Simulation summary

orthorhombic Pt3InSb2 (space group Cmcm, no. 63) by r²SCAN → Pt 5d orbital occupancy per atom 9.0, EF-referenced center of mass of the occupied Pt 5d partial DOS -3.85 eV, In 5s orbital occupancy per atom 1.3, EF-referenced center of mass of the occupied In 5s partial DOS -6.06 eV, In 5p orbital occupancy per atom 2.0, EF-referenced center of mass of the occupied In 5p partial DOS -3.87 eV
Y2ScIn3Te6 (space group C2/m) by r2SCAN+rVV10 → Te 5s orbital occupancy per atom 1.7, EF-referenced center of mass of the occupied Te 5s partial DOS -12.03 eV, Te 5p orbital occupancy per atom 4.6, EF-referenced center of mass of the occupied Te 5p partial DOS -3.58 eV
hexagonal KCo2In9 (space group P6/mmm, no. 191) by r²SCAN → In 5p orbital occupancy per atom 2.0, EF-referenced center of mass of the occupied In 5p partial DOS -3.31 eV
monoclinic IrV3Te8 (space group C2/m, no. 12) by r2SCAN+rVV10 → Te 5p orbital occupancy per atom 4.2, EF-referenced center of mass of the occupied Te 5p partial DOS -2.91 eV
hexagonal Gd3OsAl3Ge2 (space group P-62m, no. 189) by r²SCAN → Gd 5d orbital occupancy per atom 2.2, EF-referenced center of mass of the occupied Gd 5d partial DOS -2.54 eV, Gd 4f orbital occupancy per atom 7.0, EF-referenced center of mass of the occupied Gd 4f partial DOS -5.09 eV, Os 5d orbital occupancy per atom 7.2, EF-referenced center of mass of the occupied Os 5d partial DOS -2.12 eV
Sc6PtGe2Se3 (space group C2/m) by r²SCAN → Ge 4p orbital occupancy per atom 3.4, EF-referenced center of mass of the occupied Ge 4p partial DOS -1.91 eV, Se 4p orbital occupancy per atom 4.8, EF-referenced center of mass of the occupied Se 4p partial DOS -4.38 eV
triclinic In3ZrF7 (space group P1, no. 1) by r2SCAN+rVV10 → F 2p orbital occupancy per atom 5.5, mean energy of the filled fluorine 2p states measured from the valence band edge -5.40 eV
rhombohedral Y4Rh2Au (space group R-3m, no. 166) by r²SCAN → Y 4d orbital occupancy per atom 2.0, EF-referenced center of mass of the occupied Y 4d partial DOS -2.15 eV, Rh 4d orbital occupancy per atom 8.4, EF-referenced center of mass of the occupied Rh 4d partial DOS -2.51 eV, Au 5d orbital occupancy per atom 9.5, EF-referenced center of mass of the occupied Au 5d partial DOS -5.42 eV